Computed values

## BaRhCoP2 (space group I-4m2), on the lattice of BaRhCoAs2
WC results
density of states within about 0.2 eV of the Fermi level: 0.720 states/eV per atom
spin polarisation near the Fermi level: 21.44 %
largest spin moment on one atom: 0.595 μB

## Ti₂B (space group R3̄m, No. 166)
GGA-PBEsol results
density of states within about 0.2 eV of the Fermi level: 0.913 states/eV per atom
mean Fermi velocity: 2.367 10⁵ m/s

## WSe₂O (space group P4/mmm, No. 123)
GGA-PBEsol results
density of states within about 0.4 eV of the Fermi level: 0.347 states/eV per atom
highest zone-centre vibration of the computed cell: 821.5 cm⁻¹

## NbCr3 (space group Immm)
r²SCAN results
lowest optical phonon at the zone centre (negative if imaginary): 200.2 cm⁻¹

## ordered InGa₂As₀.₅P₁.₅Bi (space group C2, No. 5)
optB86b-vdW results
density of states within about 0.4 eV of the Fermi level: 0.110 states/eV per atom

## Cu₂TeBr₆ (space group R3̄, No. 148)
r2SCAN+D3(BJ) results
theoretical band gap: 1.43 eV

## TiAl (titanium aluminide) (space group P4/mmm, No. 123)
r²SCAN results
energy of formation: -0.11 eV/atom
expt.: TiAl (δ): formation enthalpy = -73.9 kJ/mol

## In₂PbBr₆ (space group R3, No. 146)
vdW-DF-C09 results
lowest optical phonon at the zone centre (negative if imaginary): 28.78 cm⁻¹

## CsCl-type CoSi (space group Pm-3m), +2.25% shear strain between [001] and [110]
PBEsol+DMFT results
theoretical band gap: 0.00 eV

## NbBSe (space group R3̄m, No. 166)
HSE06+D3(BJ) results
theoretical band gap: 0.00 eV

## GaGeO₃ (space group P3̄1m, No. 162)
r²SCAN results
remark: without LO-TO splitting
top optical phonon: 752 cm-1

## PbZnSe₂ (space group Pmn2₁, No. 31)
mBJ results
hole mass (harmonic mean over directions): 0.810 m_e

## LaAgN (space group P4/nmm)
HSE results
remark: without LO-TO splitting
top optical phonon: 428 cm-1

## Pd2NiGa (space group P4/mmm)
GGA-PBEsol results
elastic constant C12: 153.9 GPa
elastic constant C13: 172.3 GPa
elastic constant C33: 210.1 GPa
elastic constant C44: 96.84 GPa
largest spin moment on one atom: 0.413 μB
Poisson's ratio (Hill average): 0.355

## Mg2HgZnS4 (space group I-42m)
r²SCAN results
volume: 22.6 Å³/atom

## CrN₂ (chromium dinitride) (space group P6₃/mmc, No. 194)
GGA-PBEsol results
remark: without LO-TO splitting
top optical phonon: 1216 cm-1

## ordered In₀.₄Ga₀.₆As₀.₆P₀.₄ (space group R3m, No. 160)
HSE results
mean electron mass: 0.07 m_e

## Sc₄S (space group R3̄m, No. 166)
HISS results
theoretical band gap: 0.00 eV

## Hf4Al2CN (space group P-3m1)
PET-MAD-S 1.6 (machine-learned potential) results
remark: without LO-TO splitting
top optical phonon: 610 cm-1

## ordered TiS₀.₂₅Se₁.₇₅ (space group P3m1, No. 156)
HSE results
theoretical band gap: 0.00 eV

## PdAgC₂ (space group R3̄m, No. 166)
GGA-PBEsol results
elastic Debye temperature: 290.0 K

## Rb₂AuBr (space group R3m, No. 160)
HSE results
theoretical smallest direct gap: 3.518 eV

## BaCd₂Sb (space group P4mm, No. 99), at the lattice parameters of BaIn₂Sb
HISS results
density of states within about 0.2 eV of the Fermi level: 0.425 states/eV per atom
mean Fermi velocity: 5.199 10⁵ m/s

## CuInAl₃GaO₈ (space group R3m, No. 160), -0.5% equibiaxial strain in (0001)
PET-MAD-S 1.6 (machine-learned potential) results
energy relative to the unstrained cell: 0.492 meV/atom
mean in-plane stress, positive in tension: -1.593 GPa

## As₂Te₂Se (space group P2₁/m, No. 11)
DFT-LDA results
energy of formation: 0.03 eV/atom

## CuAlTe₂ (copper aluminum ditelluride) (space group R3m, No. 160)
MACE-MPA-0 (machine-learned potential) results
volume: 28.2 Å³/atom

## Ag₃SO₄F (space group P4̄3m, No. 215), -2% uniaxial deformation along [110]
r²SCAN results
volume: 13.8 Å³/atom

## Hf₂Zr₂C (space group P3̄m1, No. 164)
HSE results
remark: without LO-TO splitting
top optical phonon: 576 cm-1

## HfIn₃N₄ (space group Pm3̄m, No. 221)
GGA-PBEsol results
density of states within about 0.4 eV of the Fermi level: 0.253 states/eV per atom
shear modulus (Hill average): 68.61 GPa
Young's modulus (Hill average): 183.1 GPa
highest zone-centre vibration of the computed cell: 469.6 cm⁻¹
energy of mixing from HfN and InN in the Fm-3m structure: 154.4 meV/atom
Poisson's ratio (Hill average): 0.334

## TaTiCN (space group Pmm2, No. 25)
HSE12 results
density of states within about 0.2 eV of the Fermi level: 0.392 states/eV per atom
mean Fermi velocity: 3.870 10⁵ m/s

## CaAu₂Si₂ (space group I4/mmm, No. 139)
OFR2 results
density of states within about 0.2 eV of the Fermi level: 0.272 states/eV per atom

## ordered W₀.₆₂₅Mo₀.₃₇₅ (space group Pm, No. 6)
PBEsol+DMFT results
largest lasting moment of a d shell in the paramagnet: 0.083 μB
largest instantaneous moment of a d shell: 1.748 μB
mass enhancement of the quasiparticles: 1.044